Calculated properties

crystal, case, method, remark, result
gaseous Y(OH)⁺, "doublet, cation of: hydroxoyttrium", ωB97X-D3(BJ), -, zero point energy (ZPE) 0.348 eV
non-crystalline In-Ga oxide of metal composition In:Ga = 1:1, "Ga atom (bonded to 5 O at 1.88 to 1.98 Å), defect-free, quenched sample 1", DFT-r2SCAN, such values missed their lab check; a learned potential made the glass, ⁷¹Ga C_Q 7.6 MHz; ηQ 0.59
Si (elemental silicon), "Ag interstitial, charge +1", HSE06 (partly with r2SCAN force constants) + T-matrix, not checked against measurements, frequency of resonant phonon scattering 2.1 THz
amorphous In-Ga-Zn-O (In:Ga:Zn = 3:1:2), "In atom (bonded to 5 O at 2.07 to 2.32 Å), defect-free, quenched sample 3", DFT-r2SCAN, "such values missed their lab check, which had only other elements; a learned potential made the glass", ¹¹⁵In quadrupolar coupling constant C_Q -228 MHz; ηQ 0.25